Calculated properties

rev-vdW-DF2 gives the step in which adsorbed MoO2(C2H5)Br and adsorbed H react to give adsorbed MoO2Br and adsorbed C2H6 on Mo(110) (remark: this method missed its lab check; the saddle is only one stage's, and another may be higher; DFT didn't follow the whole path) a ΔE‡ from the separately adsorbed reactants of 1.40 eV.